First-principles data

Compound, Symmetry, Functional, Remark, Energy relative to the I-4m2 structure [meV/atom]
Ir2PtNi, No. 63, r2SCAN meta-GGA, -, 92.25
FeCo2Rh, No. 25, BLYP, not the ground state; doubtful: it includes the strain energy of another functional's geometry, 2.67